Task: estimate the the learned potential PET-MAD, at its own relaxed structure and not DFT's result for Ag2SiSe3 in Imm2.
Answer: volume in a learned potential, at its own relaxed structure 24.54 Å³ per atom, formation energy in a learned potential, at its own relaxed structures -0.299 eV per atom and energy above rivals in a learned potential, at its own relaxed structures 56 meV per atom

Q: What does the learned potential PET-MAD, at its own relaxed structure and not DFT's give for scandium(III) selenide in P3_112?
A: The volume in a learned potential, at its own relaxed structure is 24.11 Å³ per atom, the formation energy in a learned potential, at its own relaxed structures is -1.939 eV per atom and the energy above rivals in a learned potential, at its own relaxed structures is 40 meV per atom.

Task: estimate the the learned potential PET-MAD, at its own relaxed structure and not DFT's result for Ir4B3 in Fmm2.
Answer: volume in a learned potential, at its own relaxed structure 11.41 Å³ per atom, formation energy in a learned potential, at its own relaxed structures -0.275 eV per atom and energy above rivals in a learned potential, at its own relaxed structures -1 meV per atom

Task: estimate the the learned potential PET-MAD, at its own relaxed structure and not DFT's result for YIrB in P2_1/c.
Answer: volume in a learned potential, at its own relaxed structure 17.42 Å³ per atom, formation energy in a learned potential, at its own relaxed structures -0.841 eV per atom and energy above rivals in a learned potential, at its own relaxed structures -18 meV per atom

Task: estimate the the learned potential PET-MAD, at its own relaxed structure and not DFT's result for Zn7W3O13 in P1.
Answer: volume in a learned potential, at its own relaxed structure 12.25 Å³ per atom, formation energy in a learned potential, at its own relaxed structures -1.714 eV per atom and energy above rivals in a learned potential, at its own relaxed structures 130 meV per atom

Q: What does the learned potential PET-MAD, at its own relaxed structure and not DFT's give for LaYS4 in Pc?
A: The volume in a learned potential, at its own relaxed structure is 24.92 Å³ per atom, the formation energy in a learned potential, at its own relaxed structures is -2.031 eV per atom and the energy above rivals in a learned potential, at its own relaxed structures is 54 meV per atom.

Task: estimate the the learned potential PET-OMATPES, at its own relaxed structure and not DFT's result for Fe2Al5 in R-3m.
Answer: volume in a learned potential, at its own relaxed structure 13.48 Å³ per atom, formation energy in a learned potential, at its own relaxed structures -0.158 eV per atom and energy above rivals in a learned potential, at its own relaxed structures 86 meV per atom
Experiment gives Fe2Al5 (Cmcm) a formation enthalpy of -178 kJ/mol, or -0.263 eV/atom (298 K, reaction of elemental powders, possibly incomplete, DSC reaction synthesis).

Task: estimate the the learned potential PET-OMATPES, at its own relaxed structure and not DFT's result for Hf2VNi3 in Immm.
Answer: volume in a learned potential, at its own relaxed structure 14.69 Å³ per atom, formation energy in a learned potential, at its own relaxed structures -0.330 eV per atom and energy above rivals in a learned potential, at its own relaxed structures 105 meV per atom

Q: What does the learned potential PET-MAD, at its own relaxed structure and not DFT's give for Cu2TaO4 in Cc?
A: The volume in a learned potential, at its own relaxed structure is 11.91 Å³ per atom, the formation energy in a learned potential, at its own relaxed structures is -1.795 eV per atom and the energy above rivals in a learned potential, at its own relaxed structures is 62 meV per atom.

Q: What does the learned potential PET-OMATPES, at its own relaxed structure and not DFT's give for Fe3Ga2 in P-6m2?
A: The volume in a learned potential, at its own relaxed structure is 14.09 Å³ per atom, the formation energy in a learned potential, at its own relaxed structures is 0.039 eV per atom and the energy above rivals in a learned potential, at its own relaxed structures is 159 meV per atom.

Task: estimate the the learned potential PET-MAD, at its own relaxed structure and not DFT's result for Ta3N in I4/mmm.
Answer: volume in a learned potential, at its own relaxed structure 14.66 Å³ per atom, formation energy in a learned potential, at its own relaxed structures -0.656 eV per atom and energy above rivals in a learned potential, at its own relaxed structures 117 meV per atom

Task: estimate the the learned potential PET-MAD, at its own relaxed structure and not DFT's result for Ba2CuBO5 in P2/m.
Answer: volume in a learned potential, at its own relaxed structure 16.08 Å³ per atom, formation energy in a learned potential, at its own relaxed structures -2.398 eV per atom and energy above rivals in a learned potential, at its own relaxed structures 37 meV per atom